We ran PBEsol at r2SCAN's lattice on a N interstitial in beta-gallium oxide (charge +2, C1 symmetry, local vibrational mode: the highest of 2, mainly a stretch of O-N) (remark: its lab check passed, but had no case like this) and found that its vibrational frequency in the harmonic approximation is 1265 cm^-1. We ran RPBE at r2SCAN's lattice on Si on C's site next to interstitial O in 4H-SiC [P63mc] (4H polytype, charge +2, C1 symmetry, local vibrational mode: the highest of 5, mostly of atoms other than the defect's O and Si, in a phonon gap) (remark: its lab check passed, but had no case like this) and found that its vibrational frequency in the harmonic approximation is 705 cm^-1. We ran rev-vdW-DF2 on the band of the bend of SH bonded to Hf (mixed with the torsion of OH bonded to Si; one mode per cell) at the reacting site after the step O-HfCl3* + H2S → O-HfCl2(SH)* + HCl (earlier: HfCl4 binds at O-H and loses Cl as HCl) on (101) surface of α-cristobalite SiO2 with 4.9 Q³ silanols/nm² (1.6 nm² surface cell) (remark: such values missed their lab check in r2SCAN+rVV10; the product may have lower forms) and found that its vibrational frequency in the harmonic approximation is 597 cm^-1. When the C-Cr pair (C_Si–Cr_i) in silicon (charge 0, Cs symmetry, local vibrational mode: the highest of 2 found about its light atoms) is calculated with DFT-r2SCAN (remark: further local modes may be missing), the vibrational frequency in the harmonic approximation is 724 cm^-1, the harmonic vibrational frequency (64-site supercell, single k-point) is 714 cm^-1, the harmonic LVM frequency (defect carbon as ¹³C instead of ¹²C) is 700 cm^-1 and the harmonic frequency with one ²⁸Si atom 1.92 Å from the defect's C replaced by ³⁰Si is 722 cm^-1. When the Ga-H pair (Ga_Hf–H_i) in ordered Hf0.5Zr0.5O2 [Pc] (polar orthorhombic phase, Hf and Zr in alternate (001) planes, charge -2, C1 symmetry, local vibrational mode: the 3rd highest of 3) is calculated with PBEsol at r2SCAN's lattice (remark: the structure may be metastable in r2SCAN), the vibrational frequency in the harmonic approximation is 1053 cm^-1. We ran DFT-r2SCAN on the H-H pair (H_i–H_i) in aluminum nitride (charge 0, C3v symmetry, local vibrational mode: the 3rd highest of 3, mainly a rattling of the whole H2 molecule) and found that its vibrational frequency in the harmonic approximation is 975 cm^-1. We ran rev-vdW-DF2 on the band of the O-H stretch of OH bonded to three Zn (2 modes per cell) at the reacting site before the step O-H* + SiMe3(NMe2) → O-SiMe3* + HNMe2 on hydroxylated w-ZnO(0001) with a bridging OH density of 5.6 nm⁻² (1.1 nm² surface cell) (remark: such values missed their lab check in r2SCAN+rVV10; the slab has an unscreened polarization field) and found that its intensity-weighted harmonic frequency ΣI_iω_i/ΣI_i is 3667 cm^-1. We ran HSE06 at r2SCAN's lattice on the Si-H pair (Si_Hf–H_i) in ferroelectric orthorhombic hafnium oxide (charge +1, C1 symmetry, local vibrational mode: the 2nd highest of 2, a bend or wag of H across its bond to O) and found that its vibrational frequency in the harmonic approximation is 1215 cm^-1. We ran DFT-PBEsol on the band of the antisymmetric Si-N stretch of NH bonded to two Si (mixed with the Si-O stretch of OH bonded to Si; 2 modes per cell) on NH2/OH/NH-terminated amorphous Si2N2O (1.7, 3.4 and 3.4 groups/nm², respectively) (1.2 nm² surface cell) (remark: such values missed their lab check in r2SCAN+rVV10; one small patch, and a learned potential made the glass) and found that its intensity-weighted harmonic frequency ΣI_iω_i/ΣI_i is 896 cm^-1. When gaseous SeHCl⁻ (doublet, anion of: chlorohydridoselenium) is calculated with ωB97X-D3(BJ), the ω_harm (mode 1 of 3, numbered by increasing wavenumber) is 182 cm^-1, the ω_harm (mode 2 of 3, numbered by increasing wavenumber) is 387 cm^-1 and the ω_harm (mode 3 of 3, numbered by increasing wavenumber) is 2492 cm^-1. When the Mg-H pair (Mg_Al–H_i) in sapphire (alumina) (charge +2, C1 symmetry, local vibrational mode: the 2nd highest of 3, a bend or wag of H across its bond to O) is calculated with DFT-r2SCAN, the vibrational frequency in the harmonic approximation is 1263 cm^-1, the ω_harm (defect H → D) is 926 cm^-1 and the harmonic vibrational frequency with ¹⁸O substituted for ¹⁶O at an O site 1.00 Å from the defect H atom is 1260 cm^-1. We ran DFT-r2SCAN on the Li-Li pair (Li_Ga–Li_i) in gallium nitride (charge -1, Cs symmetry, local vibrational mode: the 4th highest of 9 found about its light atoms, in a phonon gap) (remark: its lab check passed, but had no case like this; further local modes may be missing) and found that its vibrational frequency in the harmonic approximation is 488 cm^-1 and its harmonic wavenumber (⁶Li in place of ⁷Li at both of the defect's Li) is 510 cm-1. We ran r2SCAN+rVV10 on the band of the Ge-H stretch of GeH bonded to three Ge (one mode per cell) at the reacting site before the step PH3(g) → PH2* + H* (at two bonded surface atoms (bare Ge and bare Ge)) on otherwise H-terminated Ge(110) (1.4 nm² surface cell) and found that its vibrational frequency in the harmonic approximation is 2020 cm^-1, its fundamental frequency in the Morse oscillator model is 1939 cm^-1 and its harmonic frequency ω of the deuterated analog (D for H) is 1438 cm^-1. When Nb on Zr's site next to interstitial H in monoclinic ZrO2 [P21/c] (charge -1, C1 symmetry, local vibrational mode: the highest of 3, mainly a stretch of Nb-H) is calculated with HSE06 at r2SCAN's lattice, the vibrational frequency in the harmonic approximation is 1747 cm^-1. We ran DFT-PBEsol on the band of the antisymmetric deformation of CH3 bonded to Ru and Si (the lower in wavenumber of 2 such; 2 modes per cell) at the reacting site before the step Cl* + SiMe3* → SiMe3Cl (earlier: SiMe3Cl dissociates at its bond to Cl) on bare (0001)-oriented Ru (1.0 nm² surface cell) (remark: such values missed their lab check in r2SCAN+rVV10) and found that its intensity-weighted harmonic frequency ΣI_iω_i/ΣI_i is 1223 cm^-1. When the band of the symmetric N-H stretch of hydrogen-bonded NH2 bonded to Si (one mode per cell) at the reacting site before the step N-MoF5* + NH3 → N-MoF4(NH2)* + HF (earlier: MoF6 binds at N-H and loses F as HF; one surface proton had also moved) on (0001) face of beta-Si3N4 carrying 6.0 NH2 sites and 6.0 NH sites per nm² (1.5 nm² surface cell) is calculated with r2SCAN+rVV10 (remark: such values missed their lab check in r2SCAN+rVV10), the vibrational frequency in the harmonic approximation is 3486 cm^-1 and the harmonic frequency ω of the deuterated analog (D for H) is 2521 cm^-1. When gaseous ZnFI (name: fluoroiodozinc) is calculated with ωB97X-D3(BJ), the ω_harm (mode 1 of 4, numbered by increasing wavenumber) is 118 cm^-1, the ω_harm (mode 2 of 4, numbered by increasing wavenumber) is 118 cm^-1, the ω_harm (mode 3 of 4, numbered by increasing wavenumber) is 262 cm^-1 and the ω_harm (mode 4 of 4, numbered by increasing wavenumber) is 679 cm^-1. When Ti on Hf's site next to interstitial H in HfSiO4 [I41/amd] (charge +1, C1 symmetry, local vibrational mode: the 3rd highest of 4, a bend or wag of H across its bond to O, in a phonon gap) is calculated with PBEsol at r2SCAN's lattice (remark: its lab check passed, but had no case like this), the vibrational frequency in the harmonic approximation is 789 cm^-1.